Formula	Functional	Remark	log10(k∞,max/s⁻¹) at 200 °C	log10(k∞,max/s⁻¹) at 300 °C	log10(k∞,max/s⁻¹) at 400 °C
gas-phase reaction GaH3(CO) → GaH3 + CO	a collision-limit estimate on r2SCAN-D4//PBE0-D3(BJ)	not checked against measurements	11.2	12.0	12.5
gas-phase reaction SbMe2I → SbMe2 + I	a collision-limit estimate on ωB97M(2)//PBE0-D3(BJ)	not checked against measurements	-9.7	-5.2	-2.1
the gas-phase reaction SnMe3Cl → SnMe3 + Cl	a collision-limit estimate on ωB97M-V//PBE0-D3(BJ)	not checked against measurements	-29.2	-21.2	-15.5
gas-phase reaction WCp(CO)2(NO) → W(CO)2(NO) + Cp	a collision-limit estimate on CCSD(T)//PBE0-D3(BJ)	not checked against measurements; a large T1 diagnostic	-41.4	-30.5	-22.9
gas-phase reaction SiMe3(CF3) → SiMe2(CF3) + Me	a collision-limit estimate on ωB97M-V//PBE0-D3(BJ)	not checked against measurements	-25.2	-17.5	-12.1
gas-phase reaction YCl3(CO) → YCl3 + CO	a collision-limit estimate on ωB97M-V//PBE0-D3(BJ)	not checked against measurements	10.5	11.6	12.3
gas-phase reaction ZnH(SiMe3) → ZnH + SiMe3	a collision-limit estimate on PBE0-D3(BJ)	not checked against measurements	-11.6	-6.5	-2.9
gas-phase reaction MgCp(NMe2) → MgCp + NMe2	a collision-limit estimate on ωB97M-V//PBE0-D3(BJ)	not checked against measurements	-12.7	-7.1	-3.2
gas-phase reaction GeCl(OiPr)3 → GeCl(OiPr)2 + OiPr	a collision-limit estimate on CCSD(T)//PBE0-D3(BJ)	not checked against measurements	-22.9	-15.2	-9.8
gas-phase reaction MoF → Mo + F	a collision-limit estimate on ωB97M(2)//PBE0-D3(BJ)	not checked against measurements	-37.0	-28.0	-21.6
the gas-phase reaction YCp2(CF3) → YCp2 + CF3	a collision-limit estimate on CCSD(T)//PBE0-D3(BJ)	not checked against measurements; the program warned about an electronic state	-22.0	-14.9	-9.9
gas-phase reaction SiCl3(OtBu) → SiCl2(OtBu) + Cl	a collision-limit estimate on ωB97M(2)//PBE0-D3(BJ)	not checked against measurements	-34.5	-25.4	-19.1